DFT-r2SCAN run on Ta3HfCu3O12 (P2/c), (101) face finished: surface energy per unit area = 1.27 J/m^2
DFT-r2SCAN run on IrOsSiP7 (P21), (031) face (remark: may be polar) finished: surface energy per unit area = 1.64 J/m^2
DFT-r2SCAN run on Ti4Ge2C3 (R-3m), (0001) face finished: surface energy per unit area = 1.55 J/m^2
DFT-r2SCAN run on Bi4Sr9Ba3I4Br8 (C2/m), (20-3) face (remark: may be polar) finished: surface energy per unit area = 0.40 J/m^2
DFT-r2SCAN run on Zn2NCl (Pna21), (110) surface finished: surface energy per unit area = 0.71 J/m^2
DFT-r2SCAN run on Ca5In2Pb13 (P4/m), (210) surface finished: surface energy per unit area = 0.51 J/m^2
DFT-r2SCAN run on Ga2Ru2Ti (I4/mmm), (001) face finished: surface energy per unit area = 1.34 J/m^2
DFT-r2SCAN run on Os3WZrY (P63mc), (11-22) face finished: surface energy per unit area = 2.51 J/m^2
r2SCAN+rVV10 run on Pt3ScCs (P-3m1), (0001) face finished: surface energy per unit area = 0.07 J/m^2
DFT-r2SCAN run on Mg2CaLi4Si2N6 (C2/m), (201) face finished: surface energy per unit area = 1.12 J/m^2
DFT-r2SCAN run on ZrAs2O7 (P21), (101) surface finished: surface energy per unit area = 1.02 J/m^2
DFT-r2SCAN run on Al2Th (P6/mmm), (0001) face finished: surface energy per unit area = 1.71 J/m^2
r2SCAN+rVV10 run on Mg3Se2S (Cmc21), (110) face finished: surface energy per unit area = 0.64 J/m^2
r2SCAN+rVV10 run on Ga2CdSiAs4 (I-42m), (103) face finished: surface energy per unit area = 0.88 J/m^2
DFT-r2SCAN run on SrCu9Si4 (I4/mcm), (101) surface finished: surface energy per unit area = 1.48 J/m^2
DFT-r2SCAN run on ScLuSr3O6 (Cmcm), (511) face finished: surface energy per unit area = 1.00 J/m^2